Y₃SbTe₂ [P3̄m1] by SCAN → volume 29.3 Å³ per atom